Ir4ZnGa3 (R-3m) by HSE03 => volume 14 Å^3/atom
VTiTaSi3 (Imm2, No. 44) by PET-OMat-S (machine-learned potential) => volume 16 Å^3/atom
Cd3Zn5S6Te2 (P3m1, No. 156), (0001)-plane biaxial strain: -1.6% by SevenNet-0+D3(BJ) (machine-learned potential) => strain energy 3.802 meV/atom, average in-plane stress (σ_xx + σ_yy)/2 (tensile > 0) -1.637 GPa
NbVRu3Si2 (R3m, No. 160) by TPSS => mean density of states in a window of roughly ±0.2 eV centred on E_F 0.090 states/eV per atom
MnInSi (Pnma), on the lattice of MnAlSi by HSE06 => nearest-neighbor distance averaged over all atoms 2.359 Å, avg. NN distance at the In site (14 neighbors) 2.672 Å
NaLiMgZrSe4 (P2/m, No. 10), under uniaxial strain of -1% in the [100] direction by CHGNet 0.3.0 (machine-learned potential) => volume 23 Å^3/atom
BaSrSn2Cl12 (R-3m, No. 166) by SevenNet-0 (machine-learned potential) => ΔE_f -1.6 eV atom⁻¹
C2H2N6O4 (P2_1/c, No. 14), pressurized to 4 GPa by EV93 (remark: doubtful) => harmonic average of the effective mass of holes over crystal directions 5.320 m_0